First-principles data

compound, case, theory, e²qQ/h of ²⁷Al [MHz], nuclear quadrupole coupling asymmetry η, spin density integrated over the atom's Voronoi cell [electrons], s-projected spin magnetization within the atom's PAW sphere [electrons], local p-channel spin population (PAW-sphere projection) [electrons], Nd↑ − Nd↓ in the atom's PAW sphere [electrons]
AlN, "Au_Al center, charge 0, spin 1, about C1 symmetry, nucleus: Al with 4 N at 1.87 to 1.89 Å, 3.22 Å from the atom with the most spin", HSE06 hybrid DFT, -2.62, 0.28, 0.004, -0.002, -0.002, 0.004
corundum (Al₂O₃), "nearest-neighbor C_Al–Zn_Al pair, charge +1, spin 1/2, about C1 symmetry, nucleus: Al with 6 O at 1.86 to 1.96 Å, 1.91 Å from the atom with the most spin", HSE06 hybrid DFT, 1.86, 0.72, -0.006, -0.002, -0.004, -0.002